the aqueous cleavage of the B-O bond of B(OH)2-OSi(OH)3 (a cluster model of borosilicate glass) by acid hydrolysis with H3O⁺ (3 further explicit waters, etchant at 1 mol/L, associative path) was studied in PBE0-D3(BJ)/SMD//B3LYP-D4 (remark: this method missed its lab check; the change with temperature is unreliable; probably too high, as the hydronium must stay beside the bond), where its log10 of the per-bond transition state theory rate in s⁻¹ at 80 °C in 1 M etchant equals 0.2 and its log10 of the per-bond transition state theory rate in s⁻¹ at 160 °C in 1 M etchant equals 0.6.

the aqueous cleavage of the Si-N bond of Si(NHSiH3)2(OH)-NHSiH3 (a cluster model of silicon nitride) by F⁻ (3 further explicit waters, etchant at 1 mol/L, associative path) was studied in LC-ωPBE-D3(BJ)/SMD//B3LYP-D4 (remark: this method missed its lab check; the change with temperature is unreliable; ωB97M-V's Si-N barriers are far below those from measured etch rates), where its log10 of the per-bond transition state theory rate in s⁻¹ at 80 °C in 1 M etchant equals 0.0.

Within LC-ωPBE-D3(BJ)/SMD//B3LYP-D4, the In(OH)2(H2O)-NH2 + Br2 reaction in water (In–N bond oxidation, cluster model of InN) (microsolvated by 3 additional H2O, c(etchant) = 1 mol/L, oxidation in multiple steps) (remark: this method missed its lab check; the change with temperature is unreliable; rough, as its top isn't a saddle; the metal has fewer neighbors than in many solids, so may react far more easily than its film; the metal may hold too few waters; ωB97M-V's barriers on metals are below measured ones) is found to have a log10 of the per-bond transition state theory rate in s⁻¹ at 80 °C in 1 M etchant of 0.8.

Within ωB97M-V/C-PCM//B3LYP-D4, the aqueous cleavage of the Si-N bond of Si(OH)2-NH in the ring Si(OH)2NH(SiH2NH) (a cluster model of silicon nitride) by F⁻ (associative attack at 1 molar etchant, with 3 more water molecules included explicitly) (remark: this method missed its lab check; the change with temperature is unreliable; ωB97M-V's Si-N barriers are far below those from measured etch rates) is found to have a log10 of the per-bond transition state theory rate in s⁻¹ at 80 °C in 1 M etchant of 5.8.